## Pd4Zn2InSn (P4/mmm, #123)
r2SCAN meta-GGA results
wavelength of the dip in reflectivity: 500 nm
minimum reflectance of the dip: 30 %

## VCrMnGa (F-43m, #216)
r2SCAN meta-GGA results
wavelength of the dip in reflectivity: 610 nm
minimum reflectance of the dip: 48 %

## La7Sn (Fm-3m, #225)
r2SCAN meta-GGA results
wavelength of the dip in reflectivity: 630 nm
minimum reflectance of the dip: 67 %

## MoIr2Al8 (Immm, #71)
r2SCAN meta-GGA results
wavelength of the dip in reflectivity: 480 nm
minimum reflectance of the dip: 42 %

## Ca3Ge5 (Cmcm, #63)
r2SCAN meta-GGA results
wavelength of the dip in reflectivity: 660 nm
minimum reflectance of the dip: 48 %

## BaSr3Pd8 (R3m, #160)
r2SCAN meta-GGA results
wavelength of the dip in reflectivity: 670 nm
minimum reflectance of the dip: 51 %

## L12 ZrAl3 (Pm-3m, #221)
r2SCAN meta-GGA results
wavelength of the dip in reflectivity: 560 nm
minimum reflectance of the dip: 44 %

## SrLaSi3 (Cmcm, #63)
r2SCAN meta-GGA results
wavelength of the dip in reflectivity: 480 nm
minimum reflectance of the dip: 35 %

## Ni5RhIn3Sn3 (Pmm2)
r2SCAN meta-GGA results
wavelength of the dip in reflectivity: 420 nm
minimum reflectance of the dip: 37 %

## LaYAgZn (F-43m)
r2SCAN meta-GGA results
wavelength of the dip in reflectivity: 540 nm
minimum reflectance of the dip: 44 %

## BaSrGa2Si2 (P6_3/mmc, #194)
r2SCAN meta-GGA results
wavelength of the dip in reflectivity: 660 nm
minimum reflectance of the dip: 33 %

## BaNiPdAs2 (I-4m2, #119)
r2SCAN meta-GGA results
wavelength of the dip in reflectivity: 560 nm
minimum reflectance of the dip: 27 %

## MgAu6Ga (P4/mmm)
r2SCAN meta-GGA results
wavelength of the dip in reflectivity: 460 nm
minimum reflectance of the dip: 53 %

## antiperovskite Fe3RhN
r2SCAN meta-GGA results
wavelength of the dip in reflectivity: 400 nm
minimum reflectance of the dip: 48 %

## SrMg4Pd (Pmma, #51)
r2SCAN meta-GGA results
wavelength of the dip in reflectivity: 630 nm
minimum reflectance of the dip: 66 %

## beta-brass (CuZn) (Pm-3m, #221)
r2SCAN meta-GGA results
wavelength of the dip in reflectivity: 490 nm
minimum reflectance of the dip: 15 %